Calculated properties

a mean-field microkinetic model on rev-vdW-DF2 (worse than guessing on published processes) run on thermal ALD of MoSi2 on Mo/Si-terminated tetragonal MoSi2(110) from Mo(PF3)6, then SiH3Cl, doses: 10 Pa for 2 s then 100 Pa for 10 s, with 5 s purges (remark: this model missed its lab check; no growth of MoSi2; that may be false, as this functional puts deposition too far uphill) finished: net Mo growth per cycle (100 °C) = 0.00 atoms/nm², net Si growth per cycle (100 °C) = 0.00 atoms/nm², net Mo growth per cycle (200 °C) = 0.00 atoms/nm², net Si growth per cycle (200 °C) = 0.00 atoms/nm², net Mo growth per cycle (300 °C) = 0.00 atoms/nm², net Si growth per cycle (300 °C) = 0.00 atoms/nm²